Computed values

Within PBE+D3(BJ), a nanosheet of ordered GaTe0.5Se0.5 (No. 160) (N = 2 layers) (remark: doubtful) is found to have an E_vac − E_VBM of 4.81 eV.
Within DFT (PBEsol), the (11-20) surface of KNbS2 (P63/mmc) (8.5 Å film) is found to have a calculated band gap E_g of 0.00 eV.